{"formula": "orthorhombic Y₂Fe₅C₄", "sg": "Fmmm, no. 69", "xc": "r²SCAN", "electric field gradient (EFG) Vzz at yttrium nuclei [×10²¹ V/m²]": -4.78, "Y-site field-gradient asymmetry parameter": 0.27, "electric field gradient (EFG) Vzz at carbon nuclei [×10²¹ V/m²]": 1.01, "C-site field-gradient asymmetry parameter": 0.81}
{"formula": "cubic Na₃Sn₄Cl₁₂", "sg": "Im3̄, no. 204", "xc": "r2SCAN+rVV10", "electric field gradient (EFG) Vzz at chlorine nuclei [×10²¹ V/m²]": 11.8, "Cl-site field-gradient asymmetry parameter": 0.39, "Cl quadrupolar coupling magnitude [MHz]": 23.3, "highest Cl NQR frequency [MHz]": 11.9}
{"formula": "monoclinic Rb₆I₂BrCl₃", "sg": "C2/m, no. 12", "xc": "r2SCAN+rVV10", "electric field gradient (EFG) Vzz at iodine nuclei [×10²¹ V/m²]": 3.35, "I-site field-gradient asymmetry parameter": 0.30, "I quadrupolar coupling magnitude [MHz]": 55.7, "highest I NQR frequency [MHz]": 16.4, "electric field gradient (EFG) Vzz at bromine nuclei [×10²¹ V/m²]": 2.18, "Br-site field-gradient asymmetry parameter": 0.55}
{"formula": "Na5LiBr6", "sg": "C2/m", "xc": "r2SCAN+rVV10", "electric field gradient (EFG) Vzz at lithium nuclei [×10²¹ V/m²]": -0.01, "Li-site field-gradient asymmetry parameter": 0.24, "Li quadrupolar coupling magnitude [MHz]": 0.010, "highest Li NQR frequency [MHz]": 0.005}
{"formula": "monoclinic Ag₅Al", "sg": "P2/m, no. 10", "xc": "r²SCAN", "electric field gradient (EFG) Vzz at aluminum nuclei [×10²¹ V/m²]": -0.51, "Al-site field-gradient asymmetry parameter": 0.65, "Al quadrupolar coupling magnitude [MHz]": 1.80, "highest Al NQR frequency [MHz]": 0.506}
{"formula": "PbNi2F6", "sg": "P-31m", "xc": "r2SCAN+U", "electric field gradient (EFG) Vzz at fluorine nuclei [×10²¹ V/m²]": -6.87, "F-site field-gradient asymmetry parameter": 0.04}
{"formula": "orthorhombic V₂Ru", "sg": "Cmcm, no. 63", "xc": "r²SCAN", "electric field gradient (EFG) Vzz at ruthenium nuclei [×10²¹ V/m²]": 1.79, "Ru-site field-gradient asymmetry parameter": 0.96, "Ru quadrupolar coupling magnitude [MHz]": 19.9, "highest Ru NQR frequency [MHz]": 5.30}
{"formula": "triclinic C₂₄H₂₄MnN₆O₈S₂", "sg": "P1̄, no. 2", "xc": "r2SCAN+rVV10", "electric field gradient (EFG) Vzz at manganese nuclei [×10²¹ V/m²]": 0.98, "Mn-site field-gradient asymmetry parameter": 0.44, "Mn quadrupolar coupling magnitude [MHz]": 7.82, "highest Mn NQR frequency [MHz]": 2.26, "electric field gradient (EFG) Vzz at sulfur nuclei [×10²¹ V/m²]": -2.63, "S-site field-gradient asymmetry parameter": 0.65}
{"formula": "ErWB4", "sg": "Pbam", "xc": "r²SCAN", "electric field gradient (EFG) Vzz at tungsten nuclei [×10²¹ V/m²]": -9.86, "W-site field-gradient asymmetry parameter": 0.02}
{"formula": "monoclinic Rb₂BaMgF₆", "sg": "P2₁/c, no. 14", "xc": "r²SCAN", "electric field gradient (EFG) Vzz at rubidium nuclei [×10²¹ V/m²]": -2.28, "Rb-site field-gradient asymmetry parameter": 0.67, "Rb quadrupolar coupling magnitude [MHz]": 7.35, "highest Rb NQR frequency [MHz]": 3.94, "electric field gradient (EFG) Vzz at barium nuclei [×10²¹ V/m²]": -2.53, "Ba-site field-gradient asymmetry parameter": 0.73}
{"formula": "trigonal CsTlNiBr₆", "sg": "P312, no. 149", "xc": "r2SCAN+U+rVV10", "electric field gradient (EFG) Vzz at cesium nuclei [×10²¹ V/m²]": -6.87, "Cs-site field-gradient asymmetry parameter": 0.00, "Cs quadrupolar coupling magnitude [MHz]": 0.570, "highest Cs NQR frequency [MHz]": 0.122, "electric field gradient (EFG) Vzz at thallium nuclei [×10²¹ V/m²]": 2.40, "Tl-site field-gradient asymmetry parameter": 0.00}
{"formula": "ScZrIn2", "sg": "Pmmm", "xc": "r²SCAN", "electric field gradient (EFG) Vzz at scandium nuclei [×10²¹ V/m²]": -1.65, "Sc-site field-gradient asymmetry parameter": 0.59, "Sc quadrupolar coupling magnitude [MHz]": 8.79, "highest Sc NQR frequency [MHz]": 1.81, "electric field gradient (EFG) Vzz at zirconium nuclei [×10²¹ V/m²]": -5.10, "Zr-site field-gradient asymmetry parameter": 0.70}
{"formula": "tetragonal RuRhIn₂", "sg": "P4/mmm, no. 123", "xc": "r²SCAN", "electric field gradient (EFG) Vzz at ruthenium nuclei [×10²¹ V/m²]": -3.30, "Ru-site field-gradient asymmetry parameter": 0.00, "Ru quadrupolar coupling magnitude [MHz]": 36.7, "highest Ru NQR frequency [MHz]": 11.0, "electric field gradient (EFG) Vzz at rhodium nuclei [×10²¹ V/m²]": 2.02, "Rh-site field-gradient asymmetry parameter": 0.00}
{"formula": "EuScAs", "sg": "I4/mmm", "xc": "r²SCAN", "electric field gradient (EFG) Vzz at europium nuclei [×10²¹ V/m²]": -2.17, "Eu-site field-gradient asymmetry parameter": 0.00, "Eu quadrupolar coupling magnitude [MHz]": 47.4, "highest Eu NQR frequency [MHz]": 14.2, "electric field gradient (EFG) Vzz at scandium nuclei [×10²¹ V/m²]": 1.17, "Sc-site field-gradient asymmetry parameter": 0.91}
{"formula": "orthorhombic La₄NiIr₃", "sg": "Pmm2, no. 25", "xc": "r²SCAN", "electric field gradient (EFG) Vzz at nickel nuclei [×10²¹ V/m²]": 3.87, "Ni-site field-gradient asymmetry parameter": 0.07, "Ni quadrupolar coupling magnitude [MHz]": 15.1, "highest Ni NQR frequency [MHz]": 7.58}
{"formula": "orthorhombic K₂Na₂W₃MoO₁₂", "sg": "Amm2, no. 38", "xc": "r2SCAN+U", "electric field gradient (EFG) Vzz at potassium nuclei [×10²¹ V/m²]": -0.11, "K-site field-gradient asymmetry parameter": 0.68, "K quadrupolar coupling magnitude [MHz]": 0.166, "highest K NQR frequency [MHz]": 0.089, "electric field gradient (EFG) Vzz at sodium nuclei [×10²¹ V/m²]": -0.10, "Na-site field-gradient asymmetry parameter": 0.38}
{"formula": "RaMoO4", "sg": "I41/a", "xc": "r²SCAN", "electric field gradient (EFG) Vzz at radium nuclei [×10²¹ V/m²]": -14.3, "Ra-site field-gradient asymmetry parameter": 0.00, "electric field gradient (EFG) Vzz at molybdenum nuclei [×10²¹ V/m²]": 3.24, "Mo-site field-gradient asymmetry parameter": 0.00, "Mo quadrupolar coupling magnitude [MHz]": 1.73, "highest Mo NQR frequency [MHz]": 0.518}
{"formula": "NaVCl2F4", "sg": "C2/m", "xc": "r²SCAN", "electric field gradient (EFG) Vzz at fluorine nuclei [×10²¹ V/m²]": 7.54, "F-site field-gradient asymmetry parameter": 0.06}
{"formula": "La3Ni2Zn7", "sg": "R-3m", "xc": "r²SCAN", "electric field gradient (EFG) Vzz at nickel nuclei [×10²¹ V/m²]": 2.18, "Ni-site field-gradient asymmetry parameter": 0.00, "Ni quadrupolar coupling magnitude [MHz]": 8.55, "highest Ni NQR frequency [MHz]": 4.28}
{"formula": "Y2Au5F21", "sg": "P2/c", "xc": "r²SCAN", "electric field gradient (EFG) Vzz at yttrium nuclei [×10²¹ V/m²]": -5.97, "Y-site field-gradient asymmetry parameter": 0.27}
{"formula": "monoclinic C₁₀H₈CdN₂O₂S₂", "sg": "P2₁/c, no. 14", "xc": "r2SCAN+rVV10", "electric field gradient (EFG) Vzz at nitrogen nuclei [×10²¹ V/m²]": 5.27, "N-site field-gradient asymmetry parameter": 0.79, "N quadrupolar coupling magnitude [MHz]": 2.61, "highest N NQR frequency [MHz]": 2.47, "electric field gradient (EFG) Vzz at cadmium nuclei [×10²¹ V/m²]": -16.5, "Cd-site field-gradient asymmetry parameter": 0.40}
{"formula": "trigonal CsRbZrF₆", "sg": "P3̄1c, no. 163", "xc": "r²SCAN", "electric field gradient (EFG) Vzz at cesium nuclei [×10²¹ V/m²]": 6.36, "Cs-site field-gradient asymmetry parameter": 0.00, "Cs quadrupolar coupling magnitude [MHz]": 0.527, "highest Cs NQR frequency [MHz]": 0.113, "electric field gradient (EFG) Vzz at rubidium nuclei [×10²¹ V/m²]": 4.22, "Rb-site field-gradient asymmetry parameter": 0.00}
{"formula": "rhombohedral K₃CePa₃Se₈", "sg": "R3̄m, no. 166", "xc": "r2SCAN+rVV10", "electric field gradient (EFG) Vzz at potassium nuclei [×10²¹ V/m²]": -1.10, "K-site field-gradient asymmetry parameter": 0.44, "K quadrupolar coupling magnitude [MHz]": 1.61, "highest K NQR frequency [MHz]": 0.829}
{"formula": "orthorhombic NaY(BH₄)₄ (sodium yttrium borohydride)", "sg": "Cmcm, no. 63", "xc": "r²SCAN", "electric field gradient (EFG) Vzz at sodium nuclei [×10²¹ V/m²]": -0.94, "Na-site field-gradient asymmetry parameter": 0.44, "Na quadrupolar coupling magnitude [MHz]": 2.35, "highest Na NQR frequency [MHz]": 1.21, "electric field gradient (EFG) Vzz at yttrium nuclei [×10²¹ V/m²]": 0.85, "Y-site field-gradient asymmetry parameter": 0.99}
{"formula": "monoclinic WMnB", "sg": "C2/m, no. 12", "xc": "r²SCAN", "electric field gradient (EFG) Vzz at boron nuclei [×10²¹ V/m²]": -0.32, "B-site field-gradient asymmetry parameter": 0.56, "B quadrupolar coupling magnitude [MHz]": 0.317, "highest B NQR frequency [MHz]": 0.166}
{"formula": "MgPtSn2", "sg": "Cmcm", "xc": "r²SCAN", "electric field gradient (EFG) Vzz at magnesium nuclei [×10²¹ V/m²]": 2.01, "Mg-site field-gradient asymmetry parameter": 0.93, "Mg quadrupolar coupling magnitude [MHz]": 9.69, "highest Mg NQR frequency [MHz]": 2.59, "electric field gradient (EFG) Vzz at tin nuclei [×10²¹ V/m²]": 6.94, "Sn-site field-gradient asymmetry parameter": 0.11}
{"formula": "Ca3Pa2MgP6", "sg": "C2/m", "xc": "r²SCAN", "electric field gradient (EFG) Vzz at protactinium nuclei [×10²¹ V/m²]": 6.72, "Pa-site field-gradient asymmetry parameter": 0.19, "electric field gradient (EFG) Vzz at magnesium nuclei [×10²¹ V/m²]": 0.22, "Mg-site field-gradient asymmetry parameter": 0.15, "Mg quadrupolar coupling magnitude [MHz]": 1.06, "highest Mg NQR frequency [MHz]": 0.317}
{"formula": "monoclinic Ca₂LaScSe₄", "sg": "P2/m, no. 10", "xc": "r2SCAN+rVV10", "electric field gradient (EFG) Vzz at lanthanum nuclei [×10²¹ V/m²]": -1.41, "La-site field-gradient asymmetry parameter": 0.25, "La quadrupolar coupling magnitude [MHz]": 7.04, "highest La NQR frequency [MHz]": 1.50, "electric field gradient (EFG) Vzz at scandium nuclei [×10²¹ V/m²]": -0.34, "Sc-site field-gradient asymmetry parameter": 0.78}
{"formula": "orthorhombic K₂AgBi", "sg": "Cmcm, no. 63", "xc": "r2SCAN+rVV10", "electric field gradient (EFG) Vzz at potassium nuclei [×10²¹ V/m²]": -0.91, "K-site field-gradient asymmetry parameter": 0.64, "K quadrupolar coupling magnitude [MHz]": 1.33, "highest K NQR frequency [MHz]": 0.709, "electric field gradient (EFG) Vzz at silver nuclei [×10²¹ V/m²]": -17.7, "Ag-site field-gradient asymmetry parameter": 0.18}
{"formula": "rhombohedral MgNi₆Al₈", "sg": "R3̄, no. 148", "xc": "r²SCAN", "electric field gradient (EFG) Vzz at magnesium nuclei [×10²¹ V/m²]": 3.04, "Mg-site field-gradient asymmetry parameter": 0.00, "Mg quadrupolar coupling magnitude [MHz]": 14.6, "highest Mg NQR frequency [MHz]": 4.38, "electric field gradient (EFG) Vzz at nickel nuclei [×10²¹ V/m²]": 1.21, "Ni-site field-gradient asymmetry parameter": 0.94}
{"formula": "Hf2GeSb3", "sg": "P-4m2", "xc": "r²SCAN", "electric field gradient (EFG) Vzz at hafnium nuclei [×10²¹ V/m²]": -7.31, "Hf-site field-gradient asymmetry parameter": 0.11, "Hf quadrupolar coupling magnitude [MHz]": 596, "highest Hf NQR frequency [MHz]": 128, "electric field gradient (EFG) Vzz at germanium nuclei [×10²¹ V/m²]": -16.7, "Ge-site field-gradient asymmetry parameter": 0.00}
{"formula": "LaAuZn3", "sg": "I4mm", "xc": "r²SCAN", "electric field gradient (EFG) Vzz at lanthanum nuclei [×10²¹ V/m²]": 8.20, "La-site field-gradient asymmetry parameter": 0.00, "La quadrupolar coupling magnitude [MHz]": 40.8, "highest La NQR frequency [MHz]": 8.75}